Compound  Symmetry  Functional  Result
TlHgFCl2  P21/m  DFT (LDA)  calculated smallest direct gap 2.461 eV
ZrV5Ga2N2  Amm2  DFT-r2SCAN  mean distance from V to its 2 nearest neighbours 2.001 Å